We ran DFT-PBEsol on a 2D slab of ordered MoS$_{0.5}$Se$_{1.5}$ (remark: doubtful) and found that its CBM depth below vacuum is 4.0 eV.
When the scandium manganese ruthenium silicide ScMnRuSi$_2$ (I$\bar{4}$m2, #119) is calculated with PBEsol+DMFT, the largest lasting magnetic moment of any d shell in the paramagnetic regime is 2.591 Bohr magnetons and the maximum instantaneous local moment of a d shell is 2.966 Bohr magnetons.
We ran DFT (r2SCAN) on the (110) surface of Pt2Ni3 (I4/mmm) (5.7 Å film) and found that its vacuum work function is 5.2 eV.
When the yttrium telluride Y$_5$Te (P4/mmm, #123) is calculated with HISS, the calculated E$_g$ is 0.0 eV.
When a Ta-on-Hf substitution ($\mathrm{Ta_{Hf}}$) in HfVMn$_4$ intermetallic (F$\bar{4}$3m, #216) (substitution level 1/4) is calculated with DFT (r2SCAN) (remark: doubtful), the DOS within ~0.4 eV of E$_F$ is 0.800 states/eV per atom, the spin polarisation in the vicinity of the Fermi level is 25.61 %, the total spin magnetic moment of the cell is 22.12 Bohr magnetons and the largest on-site spin moment is 2.395 Bohr magnetons.
We ran HSE12 on the yttrium titanium germanide YTiGe (I4/mmm, #139) and found that its net magnetic moment μ is 0.7 Bohr magnetons per atom.
We ran hybrid DFT (HSE06) on a neutral Sr vacancy in Sr2LuWO6 (C2/m) (30-atom cell, from the pure elements) (remark: doubtful: it includes the strain energy of another functional's geometry) and found that its formation energy is 1.3 eV.
We ran hybrid DFT (HSE06) on Y$_2$CF$_2$(11$\bar{2}$0) surface (P$\bar{3}$m1, #164) (7.3 Å slab) and found that its calculated E$_g$ is 1.8 eV.
When a neutral Ba vacancy (18-fold site) in Ba3Au9Sn2 (C2/m) (28-atom cell, from the pure elements) is calculated with hybrid DFT (HSE06) (remark: doubtful: it includes the strain energy of another functional's geometry), the formation energy is 3.7 eV.
When a Sb-on-Bi substitution (SbBi) in BaPd$_4$Bi$_2$ intermetallic (P4$_2$/mnm, #136) (substitution level 1/8) is calculated with DFT-PBEsol, the DOS within ~0.4 eV of E$_F$ is 0.562 states/eV per atom.
When a Re-on-Ni substitution (ReNi) in trirutile-type NiTa$_2$O$_6$ (substitution level 1/4) is calculated with hybrid DFT (HSE06), the calculated energy of the lowest unoccupied state relative to the highest occupied state is 0.000 eV, the total spin magnetic moment of the cell is 7 Bohr magnetons and the largest on-site spin moment is 1.758 Bohr magnetons.
When the (110) surface of CaLa3Pt2 (Pmc21) (8.6 Å film) is calculated with DFT-PBEsol, the surface energy σ is 0.9 J/m^2.
We ran DFT-PBEsol on a neutral H interstitial in Ba6RhSb2 (P31m) (27-atom cell) and found that its DOS within ~0.4 eV of E$_F$ is 0.805 states/eV per atom.
When the (010) facet of molybdenum carbide Mo$_2$C (Pnnm, #58) (7.8 Å slab) is calculated with HISS+SOC, the calculated E$_g$ is 0.0 eV. Experimentally, bulk MoC0.5 (alloy, β, hexagonal, P63/mmc) has a band gap of 0 eV (a metal, no gap).
When HfTiS$_2$Se$_2$ (P2/m, #10) is calculated with rev-vdW-DF2, the cell volume per atom is 22 Å^3/atom.
We ran MACE-MPA-0 (machine-learned potential) on the calcium manganese germanide CaMn$_4$Ge$_6$ (I$\bar{4}$2m, #121) (remark: without LO-TO splitting) and found that its highest-frequency Γ mode without LO–TO splitting is 294 1/cm.
We ran TM on a Sn-on-Si substitution (SnSi) in CdZn$_3$Si$_2$O$_8$ (Imm2, #44) (substitution level 1/4) (remark: doubtful: it includes the strain energy of another functional's geometry) and found that its energy of substitution is 2.9 eV.
When TaW4MoN6 (P3m1) is calculated with SCAN+rVV10, the DOS within ~0.4 eV of E$_F$ is 0.642 states/eV per atom.
We ran DFT-PBEsol on LaSc$_2$Ga$_4$ intermetallic (Immm, #71) and found that its DOS within ~0.2 eV of E$_F$ is 0.664 states/eV per atom.
When a 2D slab of MgSnGe$_2$O$_6$ (R3, #146) (N = 3 layers) is calculated with rVV10 (remark: doubtful), the valence band maximum below the vacuum level is 5.3 eV.
When the (100) facet of V$_3$W$_3$Mo$_2$ intermetallic (Immm, #71) (7.7 Å slab) is calculated with DFT (r2SCAN), the average distance from each atom to its closest neighbor is 2.523 Å, the slab thickness between the outermost nuclei is 6.299 Å and the shortest interatomic distance is 2.357 Å.
When the (001) facet of strontium oxide Sr$_5$O$_4$ (I4/m, #87) (10.4 Å slab) is calculated with hybrid DFT (HSE06), the CBM depth below vacuum is 1.6 eV.
We ran hybrid DFT (HSE06) on the uranium oxide U$_3$O$_8$ (Cmmm, #65) and found that its net magnetic moment μ is 0.2 Bohr magnetons per atom.
We ran OFR2 on SrTe (P63/mmc) and found that its cell volume per atom is 37 Å^3/atom.